Simulation summary

Compound & System & Theory & Remark & Diffusion barrier at -1.5% volume change under isotropic (hydrostatic) strain [eV] & Diffusion barrier at +1.5% volume change under isotropic (hydrostatic) strain [eV] & Lowest migration barrier over all orientations under -2% biaxial strain in the (001) plane [eV] & Lowest migration barrier over all orientations under +2% biaxial strain in the (001) plane [eV] & Diffusion barrier for the most favourable orientation under uniaxial [110] loading, strain -1% [eV] & Diffusion barrier for the most favourable orientation under uniaxial [110] loading, strain +1% [eV] \\
\hline
C-type yttrium(III) oxide & interstitial Zn (Zn_i) diffusion, path: the lowest for long-range travel, charge +2 & r2SCAN & not checked against measurements & 0.736 & 0.827 & 0.649 & 0.720 & 0.729 & 0.771 \\